First-principles data

| Formula | System | Functional | Remark | Difference in gas-referenced transition-state energy between the covered and clean surfaces (covered − clean) [eV] |
|---|---|---|---|---|
| the reaction HBr* → Br* + H* on Mo(110) precovered with 6.2 Br per nm² | 1.12 nm² cell | rev-vdW-DF2 | this method missed its lab check on clean surfaces' barriers; the saddle is mainly another motion than the bond's breaking; the clean surface's value is doubtful | 0.04 |
| reaction Rh(cod)(Cp)* → Rh(cod)* + (Cp)* on Rh(111) precovered with 10.2 H per nm² | 1.57 nm² cell, cod: 1,5-cyclooctadiene | r2SCAN+rVV10//rev-vdW-DF2 | the same calculation in rev-vdW-DF2 missed its lab check on clean surfaces' barriers; the clean surface's value is doubtful; the saddle is mainly another motion than the bond's breaking; the slab's lower magnetic state isn't used | 0.44 |
| the reaction Ni(acac)2* → Ni(CH3C(O)CHC(CH2)O)(acac)* + H* on Ni/Si-terminated NiSi(111) precovered with 2.6 Si per nm² | 1.54 nm² cell, acac: acetylacetonate | r2SCAN+rVV10//rev-vdW-DF2 | the same calculation in rev-vdW-DF2 missed its lab check on clean surfaces' barriers; it binds differently on the clean surface | 1.55 |
| reaction Ru(EtCp)(dmpd)* → Ru(dmpd)* + (EtCp)* on Ru(0001) precovered with 5.0 O per nm² | 1.59 nm² cell, dmpd: 2,4-dimethylpentadienyl | RPBE//rev-vdW-DF2 | the saddle is mainly another motion than the bond's breaking; the clean surface's value is doubtful | 0.65 |
| Ir(C$_2$H$_4$)* dissociation into Ir* and C$_2$H$_4$* on Zn-precovered Ir(111) (9.7 Zn/nm²) | surface cell area 1.03 nm² | optB88-vdW//rev-vdW-DF2 | the same calculation in rev-vdW-DF2 missed its lab check on clean surfaces' barriers; the surface itself rearranges; the clean surface was searched harder than the layer; only an estimate, as no saddle converged | -0.41 |
| the reaction Cu(acac)2* → Cu(acac)* + acac* on Al-terminated θ-CuAl2(001) precovered with 10.9 O per nm² | 1.83 nm² cell, acac: acetylacetonate | RPBE//rev-vdW-DF2 | the layer has a lower arrangement that the search missed; the surface itself rearranges; counts from the reactant's rearranged layer; the top may be too high, as its layer is in a higher form than the reactant's; only an estimate, as no saddle converged; it binds differently on the clean surface; the clean surface's cell may differ in width; the clean surface's value is doubtful; further bonds break past the saddle | 1.25 |
| reaction AlCl3* → AlCl2* + Cl* on Al/Ni-terminated NiAl(110) precovered with 7.5 Cl per nm² | surface cell area 0.94 nm² | RPBE//rev-vdW-DF2 | the barrier may be too high, as the path starts above the reactants' lowest state; the saddle has no imaginary mode on a rigid slab | 2.44 |
| reaction HBr* → Br* + H* on Si-terminated C54-TiSi2(111) precovered with 8.8 Br per nm² | surface cell area 1.36 nm² | r2SCAN+rVV10//rev-vdW-DF2 | the same calculation in rev-vdW-DF2 missed its lab check on clean surfaces' barriers; the layer has a lower arrangement that the search missed; the surface itself rearranges; the layer rearranges into a higher form than its reference, and a lower one may exist; the search may have missed a lower arrangement of the layer; may include a further rebuilding of the surface; the layer is metastable; the clean surface's value is doubtful | 1.14 |
| SiI$_4$(ads) → SiI$_3$(ads) + I(ads) on tetragonal MoSi$_2$(112) (Si termination, Si precoverage 7.3 nm⁻²) | surface cell area 1.24 nm² | optB88-vdW//rev-vdW-DF2 | the same calculation in rev-vdW-DF2 missed its lab check on clean surfaces' barriers; the search may have missed a lower arrangement of the layer; the clean surface was searched harder than the layer; it binds differently on the clean surface; the clean surface's value is doubtful | 0.89 |